| crystal | system | theory | remark | initial-state energy relative to the isolated neutral passivated site and gas-phase NH3 [eV] | final-state energy E_FS measured from the neutral passivated site and gas-phase NH3 at infinite separation [eV] |
|---|---|---|---|---|---|
| Ge3≡Ge• dangling bond near the GeO2/Ge(001) interface | 0.9 Å into the Ge from interface 1, total charge 0, reaction: Ge-H + NH3 → Ge-NH2 + H2 | RPBE | one path at one site in one model; an end point may not be fully relaxed; not checked against measurements | 1.24 | 1.38 |